Relaxed structures from a DFT study of interstitial Ru at the 90° Shockley partial in Si (Fd-3m)

They can include metastable forms and reference structures, such as a clean host or a free molecule. Learned potentials proposed many of the starting structures, and made any amorphous part.

The defect in the dipole's cell (RuSi576, charge -2), relaxed in r2SCAN:
577
Lattice="18.8602 -18.9094 0.0129 21.0645 18.9094 -0.0214 0 0 15.3992" pbc="T T T"
Si 19.641 -16.152 0.024
Si 21.828 -15.353 0.023
Si 15.076 -12.991 0.02
Si 21.735 -12.998 0.015
Si 17.296 -12.199 0.02
Si 23.917 -12.173 0.012
Si 10.55 -9.877 0.022
Si 17.266 -9.835 0.015
Si 23.886 -9.836 0.007
Si 19.49 -9.05 0.013
Si 19.522 -6.69 0.013
Si 28.297 -5.992 0.007
Si 8.258 -5.888 0.013
Si 15.069 -5.897 0.007
Si 21.748 -5.899 0.009
Si 28.337 -3.676 0.002
Si 34.772 -3.595 -0.001
Si 8.184 -3.514 0.002
Si 15.167 -3.531 0.006
Si 21.859 -3.541 0.012
Si 30.502 -2.91 -0.001
Si 3.677 -2.76 0.024
Si 17.441 -2.757 0.006
Si 24.091 -2.747 0.003
Si 17.738 -0.407 0.014
Si 36.673 -0.401 -0.005
Si 1.092 0.396 0.038
Si 19.976 0.397 -0.001
Si 20.265 2.747 0.008
Si 34.012 2.731 0.016
Si 7.342 2.789 0.003
Si 13.746 2.894 0.017
Si 22.518 3.537 0.012
Si 15.956 3.605 0.007
Si 36.225 3.555 0.008
Si 29.375 5.78 0.027
Si 16.017 5.94 0.006
Si 22.622 5.897 0.007
Si 31.613 6.63 0.009
Si 18.227 6.714 0.003
Si 24.869 6.668 0.012
Si 24.895 9.037 0.007
Si 18.245 9.061 0.003
Si 13.853 9.809 0.002
Si 27.131 9.819 0.018
Si 20.454 9.852 0
Si 13.83 12.138 0.009
Si 20.415 12.209 -0.002
Si 27.103 12.197 0.004
Si 16.007 12.972 -0.01
Si 22.627 12.995 -0.002
Si 22.531 15.354 -0.002
Si 18.082 16.146 -0.009
Si 30.279 -0.592 0.108
Si 3.355 -0.4 0.086
Si 7.632 0.426 0.074
Si 29.363 3.369 0.056
Si 13.347 0.612 0.265
Si 11.135 0.616 1.258
Si 11.719 -3.428 1.808
Si 10.58 2.868 1.761
Si 16.325 -16.14 1.949
Si 18.526 -15.343 1.95
Si 18.427 -12.986 1.943
Si 25.023 -12.964 1.924
Si 13.902 -12.253 1.945
Si 20.633 -12.197 1.939
Si 13.897 -9.863 1.934
Si 20.6 -9.84 1.935
Si 27.177 -9.828 1.905
Si 16.135 -9.06 1.942
Si 29.395 -9.111 1.924
Si 9.431 -9.049 1.946
Si 22.807 -9.04 1.934
Si 29.358 -6.796 1.93
Si 16.168 -6.685 1.943
Si 22.837 -6.689 1.933
Si 9.434 -6.644 1.933
Si 18.414 -5.905 1.938
Si 25.05 -5.904 1.923
Si 11.685 -5.828 1.872
Si 31.546 -3.863 1.938
Si 25.16 -3.551 1.923
Si 18.519 -3.542 1.941
Si 27.38 -2.787 1.936
Si 33.711 -2.806 1.917
Si 14.055 -2.703 1.91
Si 20.769 -2.749 1.931
Ru 31.43 -1.622 1.908
Si 33.401 -0.471 1.865
Si 21.036 -0.395 1.923
Si 27.705 -0.433 1.912
Si 23.301 0.383 1.875
Si 37.715 0.408 1.924
Si 23.626 2.73 1.926
Si 4.077 2.758 1.938
Si 16.97 2.754 1.936
Si 32.743 3.377 1.948
Si 19.196 3.546 1.935
Si 25.928 3.469 1.921
Si 6.228 3.604 1.908
Si 12.714 3.731 1.921
Si 25.994 5.848 1.925
Si 32.731 5.792 1.933
Si 19.299 5.902 1.929
Si 12.736 6.039 1.928
Si 14.951 6.741 1.93
Si 21.525 6.696 1.929
Si 8.34 6.762 1.862
Si 28.27 9.01 1.938
Si 14.953 9.068 1.935
Si 21.555 9.056 1.927
Si 23.782 9.842 1.927
Si 17.15 9.858 1.925
Si 17.106 12.202 1.922
Si 23.753 12.208 1.926
Si 19.3 12.998 1.921
Si 25.978 13.004 1.928
Si 19.195 15.351 1.915
Si 21.387 16.145 1.919
Si 21.084 18.506 1.929
Si 31.582 -6.135 1.99
Si 4.832 -3.538 1.952
Si 7.056 -2.709 1.959
Si 14.529 -0.375 2.009
Si 4.484 0.412 2.006
Si 16.746 0.399 1.962
Si 30.43 2.542 2.033
Si 28.26 6.605 1.957
Si 6.796 -0.341 2.11
Si 29.952 0.199 2.441
Si 11.235 -0.344 3.465
Si 9.471 3.683 3.697
Si 26.096 -9.052 3.837
Si 12.776 -9.035 3.85
Si 26.107 -6.72 3.846
Si 12.791 -6.635 3.827
Si 34.769 -3.592 3.848
Si 24.08 -2.76 3.842
Si 10.658 -2.65 3.755
Si 24.297 -0.406 3.825
Si 36.663 -0.398 3.847
Si 26.516 0.344 3.785
Si 34.413 0.392 3.786
Si 13.688 2.782 3.827
Si 22.525 3.536 3.847
Si 22.631 5.9 3.848
Si 9.452 6.007 3.764
Si 24.881 6.676 3.843
Si 18.235 9.043 3.846
Si 24.912 9.052 3.846
Si 20.407 12.198 3.846
Si 27.146 12.244 3.847
Si 22.616 12.985 3.847
Si 22.515 15.343 3.842
Si 18.082 16.149 3.838
Si 19.651 -16.144 3.875
Si 21.837 -15.341 3.874
Si 15.08 -12.997 3.865
Si 21.74 -12.989 3.865
Si 17.299 -12.203 3.867
Si 23.931 -12.188 3.858
Si 10.547 -9.879 3.866
Si 17.269 -9.841 3.862
Si 23.897 -9.843 3.855
Si 19.492 -9.055 3.86
Si 19.523 -6.697 3.858
Si 28.319 -5.986 3.854
Si 15.052 -5.872 3.865
Si 21.745 -5.901 3.855
Si 8.321 -5.808 3.866
Si 28.384 -3.669 3.854
Si 15.126 -3.495 3.871
Si 21.853 -3.547 3.85
Si 8.31 -3.393 3.857
Si 3.652 -2.768 3.867
Si 17.418 -2.745 3.867
Si 3.337 -0.406 3.875
Si 17.715 -0.395 3.925
Si 1.106 0.405 3.854
Si 13.431 0.424 3.902
Si 19.98 0.396 3.876
Si 20.274 2.747 3.857
Si 27.001 2.669 3.88
Si 34.016 2.735 3.858
Si 7.299 2.891 3.859
Si 15.905 3.553 3.856
Si 36.23 3.551 3.851
Si 29.365 5.785 3.907
Si 15.995 5.905 3.854
Si 31.609 6.628 3.859
Si 18.21 6.691 3.851
Si 11.645 6.772 3.851
Si 11.638 9.09 3.856
Si 13.858 9.811 3.873
Si 20.444 9.841 3.85
Si 27.153 9.85 3.853
Si 13.845 12.134 3.913
Si 16.015 12.976 3.856
Si 30.478 -2.672 3.957
Si 29.349 3.376 3.958
Si 7.709 0.601 4.126
Si 29.792 -0.532 4.715
Si 9.911 0.607 5.127
Si 27.604 -0.581 5.619
Si 10.449 2.851 5.629
Si 11.709 -3.437 5.741
Si 33.433 -0.419 5.727
Si 8.36 6.755 5.713
Si 16.316 -16.151 5.801
Si 18.519 -15.352 5.802
Si 18.421 -12.993 5.795
Si 25.028 -12.941 5.796
Si 13.946 -12.201 5.789
Si 20.628 -12.204 5.792
Si 13.918 -9.828 5.775
Si 20.591 -9.849 5.787
Si 27.198 -9.82 5.756
Si 9.429 -9.052 5.791
Si 22.798 -9.055 5.779
Si 29.402 -9.051 5.787
Si 16.152 -9.046 5.785
Si 9.432 -6.65 5.788
Si 16.18 -6.68 5.78
Si 22.818 -6.71 5.78
Si 29.399 -6.727 5.79
Si 18.423 -5.905 5.781
Si 25.026 -5.935 5.771
Si 31.591 -5.947 5.813
Si 11.679 -5.834 5.765
Si 4.817 -3.555 5.782
Si 25.091 -3.602 5.776
Si 31.549 -3.613 5.81
Si 18.531 -3.548 5.779
Si 27.295 -2.882 5.761
Si 20.778 -2.753 5.777
Si 33.697 -2.782 5.775
Si 7.027 -2.712 5.773
Si 14.015 -2.696 5.819
Si 21.052 -0.403 5.791
Si 4.325 0.407 5.826
Si 16.585 0.406 5.848
Si 23.287 0.399 5.766
Si 37.761 0.404 5.758
Si 16.956 2.747 5.784
Si 23.604 2.748 5.779
Si 4.085 2.773 5.786
Si 19.191 3.539 5.777
Si 25.88 3.517 5.774
Si 32.869 3.526 5.803
Si 6.241 3.632 5.802
Si 12.662 3.583 5.755
Si 12.706 5.927 5.761
Si 19.297 5.899 5.776
Si 25.976 5.884 5.779
Si 32.789 5.892 5.785
Si 14.92 6.692 5.781
Si 21.526 6.687 5.773
Si 28.235 6.65 5.797
Si 14.94 9.03 5.792
Si 21.554 9.048 5.772
Si 28.26 9.038 5.783
Si 17.144 9.823 5.773
Si 23.782 9.83 5.772
Si 17.114 12.166 5.767
Si 23.748 12.196 5.769
Si 19.303 12.99 5.771
Si 25.97 12.99 5.769
Si 19.204 15.348 5.759
Si 21.399 16.145 5.77
Si 21.145 18.513 5.776
Si 6.531 -0.376 5.884
Si 14.264 -0.335 5.949
Si 30.647 2.69 5.897
Si 31.258 0.398 6.218
Si 9.815 -0.374 7.312
Si 10.407 -2.683 7.599
Si 26.676 0.349 7.583
Si 34.511 0.362 7.636
Si 9.468 3.678 7.588
Si 9.445 6.001 7.639
Si 19.655 -16.148 7.726
Si 21.839 -15.345 7.724
Si 15.075 -12.997 7.72
Si 21.746 -12.987 7.716
Si 17.295 -12.202 7.721
Si 23.929 -12.156 7.713
Si 10.548 -9.864 7.721
Si 17.263 -9.837 7.715
Si 23.904 -9.814 7.707
Si 12.784 -9.052 7.701
Si 19.488 -9.052 7.712
Si 26.11 -9.029 7.682
Si 12.813 -6.668 7.678
Si 19.518 -6.692 7.712
Si 26.131 -6.689 7.694
Si 8.257 -5.886 7.711
Si 15.068 -5.896 7.707
Si 21.743 -5.901 7.706
Si 28.343 -5.916 7.712
Si 28.389 -3.569 7.716
Si 34.804 -3.62 7.674
Si 8.184 -3.513 7.701
Si 15.167 -3.53 7.705
Si 21.845 -3.543 7.709
Si 3.68 -2.761 7.723
Si 17.439 -2.756 7.704
Si 24.075 -2.752 7.696
Si 17.738 -0.406 7.715
Si 24.391 -0.403 7.66
Si 36.73 -0.406 7.684
Si 19.975 0.397 7.701
Si 20.262 2.747 7.707
Si 27.011 2.699 7.677
Si 34.021 2.703 7.725
Si 7.344 2.791 7.703
Si 13.748 2.891 7.716
Si 29.327 3.438 7.742
Si 22.514 3.54 7.706
Si 36.231 3.547 7.714
Si 15.957 3.601 7.706
Si 29.357 5.831 7.719
Si 16.02 5.936 7.705
Si 22.62 5.899 7.704
Si 31.607 6.646 7.705
Si 11.649 6.745 7.678
Si 18.229 6.712 7.703
Si 24.866 6.671 7.707
Si 24.893 9.04 7.704
Si 11.644 9.069 7.681
Si 18.248 9.06 7.702
Si 13.848 9.839 7.705
Si 20.457 9.849 7.698
Si 27.128 9.824 7.71
Si 13.82 12.176 7.721
Si 20.419 12.205 7.696
Si 27.101 12.2 7.7
Si 16.018 12.953 7.683
Si 22.63 12.992 7.697
Si 22.534 15.351 7.694
Si 18.105 16.137 7.689
Si 30.61 -2.839 7.806
Si 3.373 -0.398 7.794
Si 1.121 0.401 7.752
Si 7.632 0.427 7.774
Si 13.348 0.61 7.964
Si 31.162 -0.603 8.365
Si 11.136 0.616 8.957
Si 33.346 -0.599 9.413
Si 11.719 -3.425 9.508
Si 10.581 2.867 9.46
Si 16.335 -16.146 9.649
Si 18.533 -15.345 9.649
Si 18.428 -12.988 9.642
Si 25.028 -12.958 9.623
Si 13.897 -12.258 9.642
Si 20.634 -12.197 9.638
Si 13.893 -9.865 9.633
Si 20.6 -9.841 9.634
Si 27.188 -9.816 9.603
Si 16.132 -9.063 9.641
Si 29.405 -9.091 9.618
Si 9.429 -9.039 9.646
Si 22.807 -9.039 9.633
Si 29.398 -6.771 9.621
Si 16.165 -6.687 9.642
Si 22.834 -6.689 9.63
Si 9.433 -6.637 9.633
Si 18.411 -5.907 9.638
Si 25.048 -5.904 9.619
Si 11.685 -5.824 9.572
Si 25.133 -3.552 9.621
Si 18.513 -3.543 9.641
Si 33.75 -2.895 9.625
Si 20.76 -2.751 9.631
Si 27.351 -2.783 9.643
Si 14.056 -2.702 9.61
Si 21.032 -0.398 9.629
Si 27.57 -0.422 9.582
Si 23.297 0.391 9.594
Si 37.728 0.404 9.627
Si 23.617 2.74 9.625
Si 4.083 2.76 9.639
Si 16.972 2.752 9.636
Si 32.732 3.379 9.636
Si 19.198 3.546 9.636
Si 25.912 3.489 9.628
Si 6.232 3.608 9.608
Si 12.715 3.73 9.619
Si 32.72 5.796 9.625
Si 19.3 5.902 9.63
Si 25.987 5.866 9.628
Si 12.738 6.037 9.624
Si 14.953 6.741 9.624
Si 21.526 6.695 9.631
Si 8.345 6.77 9.56
Si 28.264 9.032 9.636
Si 14.954 9.069 9.625
Si 21.556 9.056 9.628
Si 23.783 9.842 9.629
Si 17.152 9.854 9.625
Si 17.111 12.198 9.624
Si 23.753 12.207 9.627
Si 19.307 12.991 9.622
Si 25.979 13.002 9.63
Si 19.209 15.341 9.616
Si 21.397 16.142 9.618
Si 21.096 18.503 9.632
Si 31.595 -6.015 9.691
Si 31.576 -3.694 9.729
Si 4.833 -3.54 9.653
Si 7.057 -2.709 9.66
Si 14.529 -0.375 9.711
Si 4.492 0.413 9.714
Si 16.747 0.398 9.664
Si 30.373 2.65 9.718
Si 28.247 6.637 9.655
Si 6.801 -0.341 9.814
Si 29.77 0.345 9.943
Si 11.234 -0.343 11.165
Si 34.29 0.339 11.416
Si 9.472 3.682 11.395
Si 26.089 -9.065 11.534
Si 12.776 -9.032 11.549
Si 26.09 -6.737 11.544
Si 12.792 -6.633 11.527
Si 28.304 -6.031 11.541
Si 28.327 -3.722 11.549
Si 21.842 -3.547 11.549
Si 24.066 -2.756 11.543
Si 10.658 -2.65 11.456
Si 24.308 -0.402 11.542
Si 36.591 -0.409 11.498
Si 26.542 0.345 11.527
Si 33.993 2.704 11.534
Si 13.688 2.783 11.526
Si 36.215 3.529 11.539
Si 15.996 5.904 11.55
Si 9.453 6.006 11.461
Si 11.646 6.77 11.545
Si 18.235 9.044 11.549
Si 11.64 9.088 11.547
Si 22.617 12.984 11.55
Si 22.516 15.341 11.546
Si 18.105 16.147 11.54
Si 19.651 -16.148 11.575
Si 21.836 -15.344 11.574
Si 15.068 -13.013 11.562
Si 21.737 -12.993 11.564
Si 17.29 -12.214 11.564
Si 23.928 -12.193 11.557
Si 10.547 -9.871 11.564
Si 17.263 -9.849 11.56
Si 23.891 -9.85 11.554
Si 19.487 -9.06 11.558
Si 19.52 -6.7 11.556
Si 15.053 -5.871 11.566
Si 21.742 -5.902 11.553
Si 8.321 -5.808 11.568
Si 34.809 -3.603 11.582
Si 15.126 -3.494 11.572
Si 8.31 -3.393 11.558
Si 30.473 -2.872 11.644
Si 3.654 -2.769 11.568
Si 17.419 -2.744 11.569
Si 3.335 -0.408 11.578
Si 17.718 -0.394 11.628
Si 1.101 0.401 11.562
Si 13.43 0.425 11.602
Si 19.986 0.397 11.585
Si 20.275 2.748 11.56
Si 26.987 2.685 11.583
Si 7.3 2.89 11.559
Si 22.528 3.537 11.555
Si 15.906 3.552 11.554
Si 29.352 5.83 11.605
Si 22.632 5.902 11.553
Si 31.608 6.636 11.556
Si 18.21 6.692 11.552
Si 24.88 6.679 11.553
Si 24.911 9.055 11.551
Si 13.86 9.809 11.558
Si 20.445 9.84 11.552
Si 27.152 9.852 11.561
Si 13.84 12.127 11.581
Si 20.407 12.197 11.551
Si 27.146 12.245 11.552
Si 16.014 12.963 11.56
Si 29.316 3.44 11.66
Si 7.711 0.601 11.828
Si 29.913 -0.618 12.096
Si 9.912 0.607 12.829
Si 27.764 -0.616 13.286
Si 10.45 2.852 13.329
Si 11.709 -3.438 13.441
Si 33.421 -0.424 13.436
Si 37.685 0.392 13.441
Si 8.357 6.746 13.41
Si 16.3 -16.156 13.494
Si 18.507 -15.359 13.497
Si 18.414 -12.999 13.493
Si 25.024 -12.947 13.495
Si 13.943 -12.205 13.486
Si 20.622 -12.209 13.489
Si 20.587 -9.852 13.486
Si 13.917 -9.831 13.473
Si 27.192 -9.832 13.454
Si 9.43 -9.055 13.495
Si 22.794 -9.059 13.478
Si 29.399 -9.07 13.479
Si 16.152 -9.047 13.484
Si 29.388 -6.752 13.485
Si 9.433 -6.653 13.489
Si 16.182 -6.68 13.48
Si 22.815 -6.711 13.479
Si 31.594 -6.008 13.502
Si 18.426 -5.904 13.482
Si 25.023 -5.936 13.47
Si 11.679 -5.835 13.466
Si 31.566 -3.691 13.514
Si 4.817 -3.556 13.484
Si 25.084 -3.595 13.467
Si 18.534 -3.546 13.481
Si 27.294 -2.899 13.462
Si 20.783 -2.75 13.483
Si 33.684 -2.784 13.479
Si 7.026 -2.712 13.474
Si 14.015 -2.697 13.52
Si 21.07 -0.4 13.497
Si 4.323 0.405 13.527
Si 16.584 0.407 13.549
Si 23.312 0.393 13.492
Si 16.956 2.75 13.484
Si 23.611 2.744 13.487
Si 30.635 2.695 13.539
Si 4.082 2.769 13.486
Si 19.191 3.54 13.48
Si 25.889 3.511 13.496
Si 32.859 3.519 13.48
Si 6.238 3.627 13.501
Si 12.662 3.584 13.454
Si 12.705 5.929 13.458
Si 19.296 5.9 13.477
Si 25.98 5.879 13.487
Si 32.787 5.887 13.475
Si 28.239 6.644 13.52
Si 14.92 6.689 13.476
Si 21.526 6.688 13.477
Si 14.941 9.025 13.48
Si 21.554 9.049 13.475
Si 28.261 9.033 13.493
Si 17.142 9.826 13.475
Si 23.781 9.831 13.477
Si 17.109 12.17 13.477
Si 23.748 12.196 13.472
Si 19.298 12.994 13.474
Si 25.97 12.989 13.474
Si 19.206 15.353 13.473
Si 21.398 16.147 13.472
Si 21.096 18.51 13.462
Si 6.531 -0.377 13.585
Si 14.262 -0.335 13.649
Si 31.245 0.407 13.659
Si 9.816 -0.375 15.013
Si 10.407 -2.684 15.299
Si 26.806 0.305 15.282
Si 9.466 3.676 15.288
Si 9.442 5.998 15.339
Si 12.785 -9.057 15.401
Si 26.088 -9.063 15.38
Si 12.814 -6.671 15.377
Si 26.095 -6.734 15.394
Si 24.46 -0.409 15.369
Si 34.446 0.393 15.365
Si 27.046 2.668 15.379
Si 11.646 6.741 15.378
Si 11.64 9.063 15.381
